Simulation summary

r²SCAN+rVV10 shifted to the HSE06 gap gives YPoBr in Pmmn a calculated onset above band gap of 0.93 eV, an onset of direct absorption at 10 per μm of 2.64 eV, a direct absorption at 589 nm of 0.047 per μm and an efficiency of an ideal solar cell 0.5 μm thick by direct absorption of 8.6 %.